Computed values

formula & space group & system & method & remark & result \\
\hline
gaseous Al(C5Me5)Me & - & name: methyl(pentamethylcyclopentadienyl)aluminium & binary-encounter-Bethe (BEB) theory on Hartree-Fock orbitals with an ωB97M-V threshold & not checked against measurements & peak total electron-impact ionization cross section 30.3 Å²; electron energy at the peak of the ionization cross section 70 eV \\
RhI₃_ads on rhodium (111) & - & - & detailed balance with unit sticking on optB88-vdW//rev-vdW-DF2 & the same calculation in rev-vdW-DF2 missed its lab check on binding energies & log10 of the desorption rate constant in s⁻¹ (200 °C) -48.7; log10 of the desorption rate constant in s⁻¹ (300 °C) -37.0; log10 of the desorption rate constant in s⁻¹ (400 °C) -28.9 \\
HF-mediated Ga–P bond scission in the GaP model cluster Ga(OH)₂(H₂O)-PH₂ in water & - & 3 further explicit waters, etchant at 1 mol/L, a path on which the metal first binds the new group & ωB97M-V/SMD//B3LYP-D4 & this method missed its lab check; includes the metal's uptake of water; the metal may hold too few waters & Gibbs energy of the reactant complex relative to the separated reactants (25 °C) -11.1 kJ/mol; Gibbs energy of the first transition state relative to the separated reactants (Ga-F forms, Ga-O breaks and 3 H transfers, 25 °C) 21.9 kJ/mol; Gibbs energy of the first intermediate relative to the separated reactants (with the bond whole and a new group other than water on the metal, 25 °C) -31.8 kJ/mol; Gibbs energy of the second transition state relative to the separated reactants (H transfer, 25 °C) 43.9 kJ/mol; Gibbs energy of the second intermediate relative to the separated reactants (with the bond whole and a new group other than water on the metal, 25 °C) -14.0 kJ/mol; Gibbs energy of the product complex relative to the separated reactants (25 °C) -30.6 kJ/mol \\
hydroxylated anatase TiO2(001), with 4.7 terminal OH per nm², after adsorbing 6.2 HCl per nm² & - & 1.28 nm² cell & r2SCAN+rVV10 & from a provisional projection & mean H-O ICOHP (added H bonded to 1 O) -8.73 eV; mean H-O bond order ICOBI (added H bonded to 1 O) 0.70 \\
a-InGaZnO₄ (cooling rate 270 K/ps) & - & O atom (bonded to 2 In and 1 Zn at 1.87 to 2.15 Å), defect-free, quenched sample 5 & LAK on r2SCAN geometries & such values missed their lab check; a learned potential made the glass & quadrupole coupling C_Q of ¹⁷O 2.41 MHz \\
wurtzite GaN with 8.33% La on the cation sublattice & - & (0001) film at 0% biaxial strain, one quasi-random Ga44La4N48 cell, uniform polarization reversal through the layered hexagonal structure & LDA & the same calculation in r2SCAN+rVV10 missed its lab check; real films switch at far lower fields & intrinsic coercive field from the path's steepest slope (forward) 43.0 MV/cm; intrinsic coercive field from the path's steepest slope (backward) 41.3 MV/cm \\
MoOCl₄* + Si* → MoOCl₃* + SiCl* step on the (321) surface of Mo & - & - & RPBE//rev-vdW-DF2 & close to its periodic image, so may depend on the cell's size; only an estimate, as no saddle converged; further bonds break past the saddle & activation barrier from the separately adsorbed reactants 0.39 eV \\
formation of Al(Me-amd)(CH₃)* and CH₃* from Al(Me-amd)(CH₃)₂* at the Al/Co-terminated (110) surface of CoAl & - & Me-amd: N,N'-dimethylacetamidinate & harmonic transition-state theory on rev-vdW-DF2 & this method missed its lab check on barriers & log10 of the backward rate constant in s⁻¹ (300 °C, per site at unit coverages) 7.6; log10 of the reaction probability per collision from the gas (300 °C) 0.0 \\
pristine Si₀.₅Ge₀.₅(100) with buckled dimers in a p(2×2) arrangement & - & O atom (bonded to H and C) of intact adsorbed acetic acid, coverage 0.82 per nm² & HSE06 ΔSCF on r2SCAN+rVV10 geometries & not checked against measurements; one random arrangement of the alloy; less sure, as electrons probably drifted into a level that the hole pulls down & core-level O 1s binding-energy shift (relative to O bonded to H and C in gaseous AcOH) -1.13 eV \\
P21/c HfO₂ co-doped with 6.25% Y and 6.25% Gd on the cation sublattice, charge-compensated by vacancies on 3.12% of O sites & - & stress-free, one quasi-random Hf28Y2Gd2O62 cell & LDA & not checked against measurements; 4f levels left out & computed band gap (counting any defect levels) 3.67 eV \\
gas-phase reaction Ru(dmbd)(CO)2 + cyclo[NHSiH2NHSiH2] → RuH(cyclo[NSiH2NHSiH2])(dmbd)(CO)2 & - & second reactant: a molecular model of a silazane ring of two Si; surface modeled: silicon nitride; dmbd: 2,3-dimethylbutadiene & r2SCAN-D4//ωB97X-D3(BJ) & not checked against measurements; a structure keeps a stray imaginary mode; part of the path wasn't followed, so the barrier may be higher & activation enthalpy at 298 K (from separated reactants, singlet path) 56.7 kJ/mol \\
β-Si₃N₄(0001) with surface densities of 6.0 nm⁻² for NH₂ and 6.0 nm⁻² for NH & - & band of the antisymmetric N-H stretch of NH2 bonded to Si (one mode per cell) at the reacting site before the step N-HfCl3* + NH3 → N-HfCl2(NH2)* + HCl (earlier: HfCl4 binds at N-H and loses Cl as HCl), 1.5 nm² cell & r2SCAN+rVV10 & not checked against measurements & infrared intensity (per cell, field normal to the surface) 1.5 km/mol \\
surface reaction CHOH_ads → CH_ads + OH_ads over Ni(111) & - & - & optB88-vdW//rev-vdW-DF2 & the same calculation in rev-vdW-DF2 missed its lab check & activation barrier from the adsorbed reactant 0.61 eV \\
a-InGaO (In:Ga = 1:1) & - & Ga atom (bonded to 4 O; 2.21 Å from the defect) at interstitial H (charge -1; as H on metal; nearest metals Ga at 1.7 Å, Ga at 2.2 Å, In at 2.3 Å, In at 2.9 Å and Ga at 3.1 Å) & HSE06 on r2SCAN geometries & such values missed their lab check; a learned potential made the glass; usually not the lowest form at this charge; includes a lasting rearrangement of the glass & quadrupole coupling C_Q of ⁷¹Ga 25.1 MHz \\
the second intermediate in the aqueous cleavage of the Si-N bond of Si(OH)2-NH in the ring Si(OH)2NH(SiH2NH) (a cluster model of silicon nitride) by acid hydrolysis with H3O⁺ & - & 3 further explicit waters, etchant at 1 mol/L, associative path; at this point: adduct & ωB97M-V/SMD//B3LYP-D4 & - & Si-N Wiberg bond order (bond to the leaving group) 0.38; intrinsic atomic orbital charge on the central Si 1.82 e; intrinsic atomic orbital charge on the leaving N -0.96 e \\
C–S bond in gas-phase CS & - & - & CCSD(T)//ωB97X-D3(BJ) & not checked against measurements & bond dissociation energy at 0 K 7.24 eV \\
clean α-Al₂O₃(0001) & - & C atom (bonded to 2 H, C and Zn, and to Al of the surface; C-C 1.54 Å, C-Zn 2.18 Å, C-surface Al 2.13 Å) of intact adsorbed ZnEt2, coverage 0.73 per nm² & r2SCAN ΔSCF on r2SCAN+rVV10 geometries & not checked against measurements; at best metastable, as a reacted form is lower & core-level C 1s binding-energy shift (relative to C bonded to 2 H, C and Zn in gaseous ZnEt2) 0.22 eV; initial-state part of the C 1s shift (relative to C bonded to 2 H, C and Zn in gaseous ZnEt2) 1.12 eV; final-state (screening) part of the C 1s shift (relative to C bonded to 2 H, C and Zn in gaseous ZnEt2) -0.90 eV \\
MoAl₅ & #167 & vacant Al site (Va_Al) & r2SCAN + transition-state theory with r2SCAN vibrations & this method missed its lab check on diffusion in compounds & log10 of the defect's own diffusion coefficient in cm²/s at 300 °C (in the basal plane) -6.9 \\
CsCl-type RuTi & - & r2SCAN structure & r2SCAN + Boltzmann transport with a constant relaxation time & this method missed its lab check on Hall coefficients for a constant mean free path & ordinary weak-field Hall coefficient at 295 K (negative if electron-like) 4.76 ×10⁻¹⁰ m³/C \\
HfBr₄ adsorbed on Co(0001) precovered with 1 ML H in fcc hollows & - & coverage 1.19 per nm², intact & r2SCAN+rVV10 & - & net Bader charge on the adsorbate 0.00 e; work function change on adsorption -0.03 eV; magnitude of the adsorbate's Hirshfeld spin moment 0.00 μB \\
Si(100)-(2×1), with one H on each dimer atom & - & reaction Ru(tmm)(CO)3 → Ru(tmm)(CO)2* + CO (Ru(tmm)(CO)3 = tricarbonyl(trimethylenemethane)ruthenium) at a full inhibitor layer of butylphosphonic acid (bound by BuPO3H2 + H* → PC4H10O3* + H2; 5.1 per nm²), 1.18 nm² cell & r2SCAN+rVV10 & not checked against measurements; a surface atom is drawn up, over an unknown barrier; from a constrained structure, not a true saddle; its electronic state is in doubt; other bonds change too & transition-state energy (relative to the separated reactants) 5.24 eV; activation barrier (from the adsorbed state) 5.70 eV; shift of the transition-state energy by the inhibitor (inhibited less uninhibited surface, each at its best site) 3.90 eV \\
a-InZnO (In:Zn = 2:1) & - & O atom (bonded to 4 In; 2.90 Å from the defect) at an O vacancy (charge +2; the missing O was bonded to 4 In; nearest metals In at 2.0 Å, In at 2.1 Å, In at 2.3 Å, In at 2.6 Å and In at 3.4 Å) & HSE06 on r2SCAN geometries & such values missed their lab check; a learned potential made the glass & quadrupole coupling C_Q of ¹⁷O 1.83 MHz \\
H_i in a-In-Ga-O (In:Ga = 1:2) & - & charge -1, as a hydroxyl whose O is bonded to Ga at 1.86 Å, Ga at 1.90 Å, with the next O 1.55 Å from H & r²SCAN & a learned potential made the glass; this method's wavenumbers just missed their lab check & harmonic O-H stretch wavenumber 3014 cm-1; O-H bond length 0.999 Å; Bader charge of H 0.64 e \\
aqueous cleavage of the Si-Si bond of SiF-Si under the dimer of a nine-atom cage cut from Si(100) and capped with H (a cluster model of silicon) by water & - & 3 further explicit waters, in pure water, direct path with no adduct & ωB97M-V/SMD//B3LYP-D4 & this method missed its lab check; a structure keeps a stray imaginary mode; the vibrations don't confirm a saddle & Gibbs energy of the first transition state relative to the separated reactants (Si-O forms, Si-Si breaks and 2 H transfers, 25 °C) 95.8 kJ/mol \\
reaction CH₃(a) → CH₂(a) + H(a) on PtSi(011), Si termination, b < a < c axis convention & - & - & RPBE//rev-vdW-DF2 & - & activation barrier from the adsorbed reactant 2.07 eV \\
Ia-3 In₂O₃ containing 1.9×10²¹ Tl atoms/cm³ in place of 6.25% of the In atoms & - & periodic array of neutral dopants, site beside 6 O, at the undoped r2SCAN lattice, site symmetry 2, no spin-orbit coupling & LAK on r2SCAN geometries & not checked against measurements & computed band gap of the undoped host 1.915 eV \\
gas-phase reaction Hf(CH3)2Cp2 + SiF(OH)(OSiH3)2 → Hf(OSiF(OSiH3)2)(CH3)Cp2 + CH4 & - & second reactant: a molecular model of a silanol beside a fluoride; surface modeled: silica & r2SCAN-D4//ωB97X-D3(BJ) & not checked against measurements & activation enthalpy at 298 K (from separated reactants, singlet path) -2.3 kJ/mol \\
GaN (wurtzite), Ca content 4.17% and Zr content 4.17% of cation sites & - & stress-free, one quasi-random Ga44Ca2Zr2N48 cell, lowest unconstrained path found for polarization reversal in 48 formula units & HSE06 on r2SCAN+rVV10 geometries & not checked against measurements & switching barrier 98.5 meV per formula unit \\
the reaction SiF2I2* → SiF2I* + I* on Co/Si-terminated CoSi(100) & - & - & rev-vdW-DF2 & this method missed its lab check & activation barrier from the adsorbed reactant 0.09 eV; energy of the transition state relative to the gas-phase reactant -1.17 eV \\
amorphous In-Ga-Zn oxide (In:Ga:Zn = 1:3:2) & - & O atom (bonded to 1 In, 1 Ga and 2 Zn; 3.84 Å from the defect) at interstitial H (charge +1; as a hydroxyl; nearest metals Ga at 2.3 Å, Zn at 2.7 Å, In at 2.7 Å, Ga at 2.9 Å and In at 2.9 Å) & LAK on r2SCAN geometries & such values missed their lab check; a learned potential made the glass & quadrupole coupling C_Q of ¹⁷O 0.87 MHz \\
the gas-phase dissociation GaHEt → GaEt + H & - & - & r2SCAN-D4//ωB97X-D3(BJ) & not checked against measurements & bond dissociation energy at 0 K 1.82 eV \\
polar tetragonal (P4mm) PbTiO₃(001) slab between the (001) faces of two short-circuited platinum electrodes & - & 17 cation planes thick, ending in PbO, fcc Pt strained to fit the film, abrupt single-domain model, with Sr in place of all the outermost cations at its top interface, polarized toward the top interface, planes counted from the interface that the polarization points away from & r2SCAN+rVV10 & not checked against measurements & out-of-plane polar cation-anion offset in cation plane 1 0.38 Å; out-of-plane polar cation-anion offset in cation plane 2 0.21 Å; out-of-plane polar cation-anion offset in cation plane 3 0.31 Å; out-of-plane polar cation-anion offset in cation plane 4 0.24 Å; out-of-plane polar cation-anion offset in cation plane 5 0.30 Å; out-of-plane polar cation-anion offset in cation plane 6 0.24 Å \\